First-principles data

A-type lanthanum oxide, Ti at an interstitial site (Ti_i) by r²SCAN (remark: this charge state isn't settled) => QTAIM charge of the Ti atom with the defect in the +4 charge state 2.22 e, QTAIM charge of the Ti atom with the defect in the +2 charge state 1.61 e, QTAIM charge of the Ti atom with the defect in the +1 charge state 1.25 e, QTAIM charge of the Ti atom with the defect in the -1 charge state 1.25 e, QTAIM charge of the Ti atom with the defect in the -2 charge state 1.18 e
amorphous mixed oxide of indium, gallium and zinc in the atomic proportions 1:1:4, O atom (neighbours Ga at 1.83 Å (which has 3 O), Ga at 1.88 Å (4 O), Zn at 2.09 Å (4 O); 2.86 Å from the defect) at an O vacancy (charge +1; the missing O was bonded to 1 Ga and 2 Zn; nearest metals Ga at 1.7 Å, Zn at 1.9 Å, Zn at 2.8 Å, Ga at 3.3 Å and Zn at 3.4 Å) by HSE06 on r²SCAN geometries (remark: a learned potential made the glass; this form is never the stable one in HSE06) => atomic s spin population ρ_s in the PAW sphere 0.005 electrons, p component of the local spin magnetization in the PAW sphere 0.084 electrons
SrAuIn [Pnma], r2SCAN cell and atomic positions, with c > a > b by r²SCAN+SOC + Boltzmann transport with a constant relaxation time (remark: the same calculation in r2SCAN missed its lab check on Hall coefficients for a constant mean free path; the mean Hall coefficient's sign depends on the scattering that is assumed) => ordinary low-field Hall coefficient R_H for B ∥ a at 295 K (negative for electrons) 7.51 ×10⁻¹⁰ m³/C, low-field ordinary Hall constant at 295 K for a field applied along the b direction (positive if hole-like) -7.23 ×10⁻¹⁰ m³/C, ordinary weak-field Hall coefficient at 295 K with the field along the c axis (negative for electron-like carriers) 3.33 ×10⁻¹⁰ m³/C, low-field ordinary Hall constant at 295 K, averaged over field directions (positive if hole-like) 1.20 ×10⁻¹⁰ m³/C
gas-phase reaction e + AlBrI2 → AlBrI + I⁺ + 2e by r²SCAN-D4//ωB97X-D3(BJ) (remark: not checked against measurements) => thermochemical threshold at 0 K 13.66 eV
single Pd adatom on suspended graphene with one C vacancy, biaxially stretched by 6%, at its adsorption site by r²SCAN+rVV10 (remark: this method missed its lab check) => absolute out-of-plane displacement from the sheet mid-plane 0.87 angstrom
amorphous mixed oxide of indium, gallium and zinc in the atomic proportions 2:2:1, O atom (bonded to 1 Ga and 3 Zn at 1.84 to 2.03 Å), melt-quench model no. 4, without defects by HSE06 on r²SCAN geometries (remark: such values missed their lab check; a learned potential made the glass) => ¹⁷O quadrupole coupling constant (C_Q) -2.40 MHz
Al(CH3)2Cl + CH3OH → Al(CH3O)(CH3)Cl + CH4 (gas-phase protonolysis) by ωB97M-V//ωB97X-D3(BJ) => quantum tunnelling correction factor at 100 °C from the Eckart model for the highest transition state 1, quantum tunnelling correction factor at 200 °C from the Eckart model for the highest transition state 1, quantum tunnelling correction factor at 300 °C from the Eckart model for the highest transition state 1, quantum tunnelling correction factor at 400 °C from the Eckart model for the highest transition state 1
InGaZnO4 in a low-density amorphous state at 4.75 g/cm³, O atom (neighbours Ga at 1.81 Å (which has 4 O), Ga at 1.86 Å (4 O), In at 2.08 Å (5 O)), melt-quench model no. 4, without defects by HSE06 ΔSCF on r²SCAN geometries (remark: not checked against measurements; a learned potential made the glass) => O 1s core-level binding energy shift relative to the O average in the defect-free film 0.53 eV